Calculated properties

When Rb4SnO4 in P-1 is calculated with DFT (r2SCAN), the total magnetic moment per atom is 0.00 Bohr magnetons per atom. When HfW2O8 (hafnium tungstate) in P2 is calculated with r2SCANh, the total magnetic moment per atom is 0.00 Bohr magnetons per atom.